HSEsol predicts that monoclinic Sn5GeSi4C2 (Cm) ((001) biaxial strain, ε = -2%) has a calculated band-gap energy of 0.0 eV.
GGA-PBEsol predicts that tetragonal EuY2O4I (P4/mmm) (in the unit cell of EuSb2O4I) has a calculated band-gap energy of 0.0 eV.
SG4 predicts that monoclinic W3MoN4 (Pm) has a calculated band-gap energy of 0.0 eV.
HISS+SOC gives rhombohedral In8PAs3Sb4 (R3m) a calculated band-gap energy of 0.0 eV.
HSE predicts that tetragonal PbSn4SeTe4 (I4mm) ((100) biaxial strain, ε = +3%) has a calculated band-gap energy of 0.2 eV.
DFT-LDA gives HfMnAu4 (P4/mmm) (at 16 GPa) a calculated band-gap energy of 0.0 eV.
HSE predicts that monoclinic Mo2H (C2/m) (in the unit cell of V2H) has a calculated band-gap energy of 0.0 eV.
HSE predicts that orthorhombic MgCdSSe (Pmm2) ((010) biaxial strain, ε = +1.6%) has a calculated band-gap energy of 2.7 eV.
QSGW predicts that orthorhombic NaHF2 (Pnnm) has a calculated band-gap energy of 14.0 eV.
PBEsol+SOC predicts that rhombohedral KSbTe2 (R-3m) has a calculated band-gap energy of 0.6 eV.
optPBE-vdW predicts that Li2AgSbS4 (I-42m) (on the lattice of Li2AgAsS4) has a calculated band-gap energy of 1.4 eV.
DFT-LDA predicts that trigonal SrPbMg2O2S2 (P3m1) has a calculated band-gap energy of 2.5 eV.
HSE predicts that GaAl4N5 (Immm) (+3% uniaxial strain along [010], other dimensions held) has a calculated band-gap energy of 4.1 eV.
HISS+SOC predicts that monoclinic BaMgSn2Te4 (P2/m) has a calculated band-gap energy of 0.4 eV.
HISS+SOC predicts that orthorhombic Cd2PbSe2S2 (Fmm2) has a calculated band-gap energy of 1.6 eV.
evGW0@r2SCAN predicts that rhombohedral YCd2SbO6 (R3) (in the unit cell of YCd2BiO6) has a calculated band-gap energy of 3.5 eV.